Within r2SCAN, the Ba$_2$H$_6$Ru (110) surface in #225 (outermost layer 2 H, subsurface Ba$_2$RuH$_2$, from the bulk band edges) is found to have a conduction band minimum below the vacuum level of 1.65 eV. A substitutional B impurity at the Si site in BaRh$_2$Si$_9$ in #15 (4e site (0, 0.75, 0.25)) was studied in r2SCAN with HSE06 band edges, where its acceptor ionization energy (0/−) equals 0.00 eV and its (0/−) CTL below the CBM equals 0.34 eV. Within r2SCAN+rVV10, a self-trapped electron in InGaAlSb3 in Imm2 (remark: no self-trapped carrier was found) is found to have an energy gain upon self-trapping of 0.00 eV. A randomly substituted solid solution of FeRhMnAl in #107 was studied in r2SCAN, where its mixing energy per atom (ΔE$_{mix}$) equals 45.0 meV atom⁻¹, its Ω (regular solution model) equals 0.360 eV per shared site, its spin magnetisation per atom equals 0.00 μB per atom, its D$_{calc}$ equals 7.56 g/cm^3 and its (V − V$_{Vegard}$)/V$_{Vegard}$ equals -0.6 %. Within r2SCAN+rVV10 with HSE06 band edges, a vacant Cd site in CaAl2Si2-type As$_2$BaCd$_2$ in #164 (under the most favorable growth conditions for the defect) is found to have an energy of formation for net charge +2 with the electron chemical potential at the VBM of 2.26 eV, an energy of formation for net charge 0 with the electron chemical potential at the VBM of 1.94 eV, an energy of formation for net charge -1 with the electron chemical potential at the VBM of 1.95 eV and an energy of formation for net charge -2 with the electron chemical potential at the VBM of 2.00 eV. A substitutional Mg impurity at the Ga site in Al$_3$GaN$_4$ in #6 (under the most favorable growth conditions for the defect) was studied in r2SCAN with HSE06 band edges (remark: further charges may be stable), where its energy of formation for net charge 0 with the electron chemical potential at the VBM equals 2.05 eV and its energy of formation for net charge -1 with the electron chemical potential at the VBM equals 3.04 eV. The (001) surface of AgMnPO4 in P-1 (ending in O over P, from the bulk band edges) was studied in HSE06, where its conduction band minimum below the vacuum level equals 4.04 eV. Within r2SCAN+rVV10 with HSE06 band edges, a substitutional F impurity at the Se site in BaGa$_2$Se$_4$ in #66 (crystallographic site 8l, frac. coords. 0.24 0.91 0, growth regime where the defect forms most easily) is found to have a formation energy (E$_F$ = E$_g$/2) of 1.38 eV. Within HSE06, N vacancy in CuC2N3 in Cmcm (site 4c at 0 0.28 0.25) is found to have a (+/0) CTL above the VBM of 1.78 eV, a donor ionization energy (+/0) of 1.62 eV, an acceptor ionization energy (0/−) of 2.60 eV and a (0/−) CTL below the CBM of 0.80 eV. Within r2SCAN, the CdHf$_2$ (101) surface in #139 (outermost layer Cd, subsurface Hf and, on the other side, outermost layer Hf, subsurface Hf) is found to have an averaged surface energy E$_{surf}$ of 1.88 J m-2 and an average of the principal surface stresses (mean of both faces, tension positive) of 1.4 N/m. Ni on Zn's site in ZnAl10O16 in R3m was studied in r2SCAN with HSE06 band edges (remark: further charges may be stable), where its number of unpaired spins in charge state +1 equals 3, its number of unpaired spins in charge state 0 equals 2 and its number of unpaired spins in charge state -1 equals 1. Al on Hf's site next to Si on Hf's site in monoclinic HfO2 in P21/c was studied in HSE06 (remark: the host may rearrange around Al_Hf–Si_Hf(+1)), where its (+/0) CTL above the VBM equals 0.59 eV and its donor ionization energy (+/0) equals 5.10 eV.